Simulation summary

According to LAK on r2SCAN geometries, an O atom (bonded to 3 Ga at 1.82 to 1.89 Å) in amorphous InGaO_x (In/Ga = 1/5) (defect-free, quenched sample 1) (remark: such values missed their lab check; a learned potential made the glass) has a quadrupole coupling C_Q of ¹⁷O of 4.95 MHz.
According to rev-vdW-DF2//r2SCAN+rVV10, the etch step *OH + *OH → *O + H2O(g) (H2O forming from OH and a neighbouring OH; once the site has reacted with 2 HBr) on bare amorphous HfO2 (1.19 nm² cell) (remark: not checked against measurements; one patch of a glass that a learned potential made; the initial surface may have a lower form) has an activation barrier of 1.22 eV, a reverse barrier (from the adsorbed products) of 0.74 eV and an overall barrier (largest rise from any state to a later one, desorption included) of 1.57 eV.
According to optB88-vdW//rev-vdW-DF2, F atom transfer from adsorbed SiF$_{4}$ to the Si-terminated CoSi$_{2}$(111) surface, leaving SiF$_{3}$* (remark: not checked against measurements) has a reaction energy (each species adsorbed separately) of -0.40 eV.
According to B2GP-PLYP-D3(BJ)//ωB97X-D3(BJ), the gas-phase dissociative ionization e⁻ + GaH2(SiMe3) → GaH2⁺ + SiMe3 + 2 e⁻ (remark: not checked against measurements) has a thermochemical threshold energy at 0 K of 9.92 eV.
According to r²SCAN, Mg5Hg3 [P63/mcm] has a lattice constant a of 8.223 Å and a lattice constant c of 5.885 Å. Measurements on it find a = 8.26, c = 5.931 Å (Mn5Si3 type).
According to ωB97M-V//r2SCAN+rVV10, the reaction Mo(CO)6 → Mo(CO)5* + CO at a full inhibitor layer of benzotriazole (bound by benzotriazole + NH2* → C6H4N3* + NH3; 3.4 per nm²) on amorphous Si3N4 with 4.3 NH2 and 4.3 NH per nm² (1.16 nm² cell) (remark: not checked against measurements; a higher saddle may lie on the way; from a constrained structure, not a true saddle; its edge-sharing tetrahedra may be unusually reactive; one patch of a glass that a learned potential made; the constraint may raise the top; the slab has a lower form) has a transition-state energy (relative to the separated reactants) of 2.39 eV, an activation barrier (from the adsorbed state) of 3.10 eV and a shift of the transition-state energy by the inhibitor (inhibited less uninhibited surface, each at its best site) of 1.83 eV.
At the r²SCAN level, the point defect C$_\text{i}$ in alpha-quartz silicon(IV) oxide (in its lowest form at each charge) (remark: not checked against measurements) shows a relaxation volume (charge -1, Fermi level at the valence band top) of 9.2 Å³ and a relaxation volume (charge -1, Fermi level at the conduction band bottom) of -5.7 Å³.
According to r2SCAN+rVV10, wurtzite AlN with 33.3% Y on the cation sublattice ((0001) film at -2% biaxial strain, one quasi-random Al32Y16N48 cell) (remark: not checked against measurements) has a longitudinal sound speed along c at open circuit of 8.22 km/s.
According to r2SCAN with semicore states, a Zn atom (bonded to 4 O at 1.93 to 2.03 Å) in amorphous 1:3:2 indium-gallium-zinc oxide (defect-free, quenched sample 5) (remark: such values missed their lab check; a learned potential made the glass) has a quadrupole coupling C_Q of ⁶⁷Zn of 18.8 MHz.
According to rev-vdW-DF2//r2SCAN+rVV10, the reaction Hthd → C11H19O2* + H* (by C-H scission; Hthd = 2,2,6,6-tetramethyl-3,5-heptanedione (enol)) on pristine Ru(0001) (1.57 nm² cell) (remark: r2SCAN+rVV10 missed its lab check on barriers) has an activation barrier (from the adsorbed state) of 0.46 eV and a transition-state energy (relative to the separated reactants) of -1.43 eV.
According to LAK on r2SCAN geometries, an O atom (neighbours Ga at 1.82 Å (which has 4 O), Zn at 1.94 Å (4 O), Zn at 1.96 Å (4 O); 2.59 Å from the defect) at interstitial H (charge 0; as H on metal; nearest metals Zn at 1.7 Å, Zn at 1.8 Å, Ga at 2.6 Å, Ga at 3.3 Å and Zn at 3.3 Å) in amorphous InGaZnO4 of low density (5.53 g/cm³) (remark: a learned potential made the glass; this form is never the stable one in HSE06) has an isotropic ¹⁷O hyperfine coupling of -27.0 MHz, a principal ¹⁷O hyperfine value (smallest in size) of -16.5 MHz, a principal ¹⁷O hyperfine value (middle in size) of -16.8 MHz and a principal ¹⁷O hyperfine value (largest in size) of -47.6 MHz.
At the harmonic transition-state theory on RPBE//rev-vdW-DF2 level, ethylcyclopentadiene dehydrogenation (EtCpH* → EtCp* + H*) on Rh(111) (EtCpH: 1-ethylcyclopentadiene) shows a log10 of the forward rate constant in s⁻¹ (200 °C) of 10.5, a log10 of the forward rate constant in s⁻¹ (300 °C) of 11.0, a log10 of the forward rate constant in s⁻¹ (400 °C) of 11.4, a log10 of the backward rate constant in s⁻¹ (300 °C, per site at unit coverages) of 5.2 and a log10 of the reaction probability per collision from the gas (300 °C) of -3.5.
At the RPBE//rev-vdW-DF2 level, the reaction Rh(CH2CHCH2)(CO)* → Rh(CH2CHCH2)* + CO* on Al/Rh-terminated RhAl(110) (remark: this method puts whole depositions too far uphill) shows a reaction energy (each species adsorbed separately) of 0.20 eV.
At the r2SCAN on r2SCAN+rVV10 geometries level, a surface In atom (bonded to 4 O and 2 F; 1.2 Å below the surface's top heavy atom; one of 3 alike) of fluorinated bixbyite In2O3(111), with 3.4 bridging F per nm² shows a Bader charge of In (ground state) of 1.99 e and a Bader charge of In (with the core hole, counting its charge) of 2.42 e.
At the r2SCAN+rVV10 level, the reaction SiH3CH3(g) → SiH2CH3* + H* (dissociative adsorption) at two neighbouring rebonded atoms at a step's foot (bare Ge and bare Ge) on stepped silicon (001)-(2×1) surface, rebonded SB edge structure, all other surface sites capped by H (4.73 nm² cell) shows a Si-Ge distance at the transition state (a bond that the reaction forms) of 3.01 Å, a H-Ge distance at the transition state (a bond that the reaction forms) of 1.87 Å, a Si-H distance at the transition state (a bond that the reaction breaks) of 1.64 Å and a lower bound on the transition state's imaginary frequency of 98 cm-1.
At the PBE0-D3(BJ) level, the gas-phase reaction Al(dmap)(CH3)2 → Al(dmap) + C2H6 (dmap: 1-dimethylamino-2-propoxide) (remark: not checked against measurements) shows a reaction enthalpy at 298 K of 166.3 kJ/mol and a reaction entropy at 298 K and 1 bar of 148 J/(mol K).
According to a collision-limit estimate on PBE0-D3(BJ), the gas-phase reaction IrCp(CO)2 → Ir(CO)2 + Cp (remark: not checked against measurements; spin-orbit coupling is treated only roughly) has a log10 of an upper bound on the high-pressure rate constant in s⁻¹ (200 °C) of -24.1, a log10 of an upper bound on the high-pressure rate constant in s⁻¹ (300 °C) of -16.6 and a log10 of an upper bound on the high-pressure rate constant in s⁻¹ (400 °C) of -11.3.
According to a collision-limit estimate on PBE0-D3(BJ), the gas-phase reaction Sn(NHMe)4 → Sn(NHMe)3 + NHMe (remark: not checked against measurements) has a log10 of an upper bound on the high-pressure rate constant in s⁻¹ (200 °C) of -7.6, a log10 of an upper bound on the high-pressure rate constant in s⁻¹ (300 °C) of -2.8 and a log10 of an upper bound on the high-pressure rate constant in s⁻¹ (400 °C) of 0.5.
According to r2SCAN with a full core hole, an O atom (neighbours Ga at 1.79 Å (which has 4 O), In at 2.10 Å (5 O), In at 2.20 Å (6 O)) in amorphous 1:2:1 indium-gallium-zinc oxide (defect-free, quenched sample 1, 1 eV broadening, energy scale calibrated to ZnO's measured peak) (remark: not checked against measurements; a learned potential made the glass) has a peak cross-section of the O K-edge absorption (1st of 2 peaks) of 0.78 Mb and a peak cross-section of the O K-edge absorption (2nd of 2 peaks) of 0.74 Mb.
At the optB88-vdW//rev-vdW-DF2 level, the reaction 1/2 IrAl(s) + Al(CH3)3(g) → 1/2 IrAl3(s) + 3/4 C(s) + 9/4 CH4(g) (remark: this method missed its lab check, putting depositions too far uphill) shows an electronic reaction energy of -1.52 eV, a reaction free energy with each gas at 1 bar (200 °C) of -1.87 eV, a reaction free energy with each gas at 1 bar (300 °C) of -1.94 eV and a reaction free energy with each gas at 1 bar (400 °C) of -2.01 eV.
At the r²SCAN level, C trapped at a vacancy of Si in RuSi [Pm-3m] (C next to 1 Si and 4 Ru) (remark: not checked against measurements) shows a binding energy of interstitial C to the vacancy (positive if they attract, without zero-point energy) of 0.84 eV and a binding energy of interstitial C to the vacancy (positive if they attract, with zero-point energy) of 0.85 eV.
According to r2SCAN+rVV10, the band of the twist of GeH2 bonded to two Si (mixed with the wag of GeH2 bonded to two Si; one mode per cell) at the reacting site before the step H* + H* → H2(g) (with both atoms from the first of two neighbouring top atoms that aren't dimerised (SiH-H and GeH-H); each site atom also has an outer H) on H-terminated Si(001)-(2×1) (2.4 nm² cell) has a harmonic wavenumber of 573 cm-1 and a harmonic wavenumber with D in place of H of 407 cm-1.
According to scalar-relativistic CCSD(T), a pair of neutral Sn and La atoms in vacuum (lowest electronic state found, classical scattering by the repulsive part of the potential, by centre-of-mass energy) (remark: not checked against measurements; less sure, as one determinant describes the pair poorly) has a momentum-transfer cross section (at 100 eV) of 6.13 Å², a momentum-transfer cross section (at 300 eV) of 3.80 Å², a momentum-transfer cross section (at 1000 eV) of 2.12 Å² and a momentum-transfer cross section (at 3000 eV) of 1.13 Å².
At the optB88-vdW//r2SCAN+rVV10 level, butyl(dimethylamino)dimethylsilane adsorbed on pristine W(110) (1.13 nm² cell) (remark: not checked against measurements; crowded by its periodic images) shows a molecular adsorption energy (negative if bound) of -1.49 eV.